Computed values

## VPd₃Ni₂Si₂Ge (space group Pm, No. 6)
SevenNet-l3i5 (machine-learned potential) results
G_VRH: 43.47 GPa
VRH Young's modulus: 120.7 GPa
highest Γ-point phonon frequency of the simulation cell: 381.6 cm-1
Voigt-Reuss-Hill Poisson ratio ν_VRH: 0.388
longitudinal sound speed in the polycrystalline material: 5.330 km/s
polycrystalline shear wave velocity: 2.281 km/s

## TiTaRuCo (space group P4mm)
PET-OMat-S (machine-learned potential) results
formation enthalpy: -0.40 eV atom⁻¹

## ordered Ta₀.₅Nb₀.₅P (space group Pmm2, No. 25)
SevenNet-0 (machine-learned potential) results
remark: without LO-TO splitting
highest optical phonon frequency at Γ: 321 cm-1

## B2 AlNi (space group Pm-3m), (110) surface, 16.4 Å film
PBE results
DOS near E_F (about ±0.2 eV): 0.462 states/eV per atom